Calculations on the etch step *AlF2 + *O + HF(g) + H2O(g) → *AlF2-F + *O-H + H2O(g) (HF splitting its H-F bond over AlF2 and O, with H2O as the proton's relay) on amorphous Al2O3 with 7.2 F per nm² (at a site with one Al that starts bonded to F at 1.65, F at 1.72, O at 1.79 and O at 1.82 Å, 1.11 nm² cell) with rev-vdW-DF2//r²SCAN+rVV10 (remark: not checked against measurements; a better way to the gas may need less; a higher saddle may lie on the way; one patch of a glass that a learned potential made; one site of one small amorphous model; other bonds change too; the barrier may be largely the molecule's release from another site; the saddle covers only a later part of the step; the surface is metastable, as it has a lower form) yield an effective barrier (largest energy rise from an earlier to a later state along the pathway, including desorption) of 1.51 eV.
Calculations on outward hopping of S atoms at the Al<sub>3</sub>Sc(111) surface with Al/Sc termination (1.1 S nm⁻², initial state: lowest-energy site 2.15–4.3 Å deep, final state: lowest-energy site ≤ 2.15 Å deep) with BEEF-vdW on rescaled rev-vdW-DF2 geometries (remark: not checked against measurements; metastable, as a structure with a displaced host atom lies over 1 eV lower; the saddle leads to a state with a displaced host atom) yield an energy barrier for the entire pathway, neglecting zero-point vibrational energy of 0.24 eV.
With r²SCAN+rVV10, we obtain for the etch step *MoO2 + *F → MoO2F(g) (the Mo is an adatom, and takes F from the terrace) on (110) surface of molybdenum carrying 0.9 F per nm² on the terrace (A = 1.12 nm² per surface cell) (remark: not checked against measurements; the open-shell product is less sure) an overall activation energy with desorption included, taken as the largest climb from any state to a later one of 5.66 eV.
With r²SCAN+rVV10, we obtain for the etch step (*Si)SiF3 + F(g) → *Si• + SiF4(g) (F• breaking the last Si-Si back bond; once the site has reacted with 2 F2) on (2×1)-reconstructed Si(100) carrying one F on every dimer atom (A = 1.18 nm² per surface cell) (remark: this method missed its lab check on barriers; its electronic state is in doubt; no saddle was found; semilocal DFT tends to lower or remove radicals' barriers) an overall activation energy with desorption included, taken as the largest climb from any state to a later one of 0.48 eV.
With rev-vdW-DF2//r²SCAN+rVV10, we obtain for the etch step *WCl4 + *Cl → WCl5(g) (the W is an adatom, and takes Cl from the terrace) on W(110) with 5.3 Cl per nm² on its terrace (1.13 nm² cell) (remark: not checked against measurements; a higher saddle may lie on the way; the open-shell product is less sure) an overall activation energy with desorption included, taken as the largest climb from any state to a later one of 5.49 eV.
Calculations on the etch step *Hf + *OH + HF(g) → *Hf-F + H2O(g) (HF turning OH into H2O) on hydroxylated monoclinic HfO<sub>2</sub> (-111) surface with 2.3 terminal OH/nm² and 2.3 bridging OH/nm² (A = 1.31 nm² per surface cell) with r²SCAN+rVV10 (remark: not checked against measurements; a barrierless path may exist; a better way to the gas may need less; a higher saddle may lie on the way; a lower path may exist; the saddle covers only a later part of the step) yield an overall activation energy with desorption included, taken as the largest climb from any state to a later one of 1.21 eV.
Calculations on the reaction O-H* + CoCp2 → O-Co(C5H5)* + CpH (first ligand exchange) on hydroxylated α-cristobalite SiO<sub>2</sub>(101) with 4.9 single silanols per nm² (lateral cell area of 1.63 nm²) with r²SCAN+rVV10 (remark: this method missed its lab check on barriers; a higher saddle may lie on the way; a spin crossing wasn't calculated; its electronic state is in doubt) yield an overall reaction barrier, maximum energy rise from any state to a subsequent state, including product desorption of 1.67 eV.
With rev-vdW-DF2, we obtain for outward diffusion of O at the Si-terminated TaSi2(10-12) surface (1.0 O atoms/nm², from its most stable site up to 2.15 Å deep to that on the surface) (remark: not checked against measurements; a lower route may have been missed) an energy barrier for the entire pathway, neglecting zero-point vibrational energy of 0.79 eV, a barrier zero-point correction ΔZPE of -0.02 eV and an attempt frequency at 300 °C of 6.1e+12 s⁻¹.